DFT results

## reaction Rh(C2H4)2(acac)* + H* → Rh(C2H4)2* + Hacac* on Rh(100), Hacac: acetylacetone (enol), acac: acetylacetonate
r2SCAN+rVV10//rev-vdW-DF2 results
remark: the same calculation in rev-vdW-DF2 missed its lab check; the saddle is only one stage's, and another may be higher; DFT didn't follow the whole path
transition-state energy relative to the separately adsorbed reactants: 1.40 eV